DFT results

4H-ZnS (space group P63mc) (started as P63mc (form 2)) was studied in MACE-MPA-0 (machine-learned potential), where its energy relative to the P63mc (form 1) structure equals 2.30 meV/atom.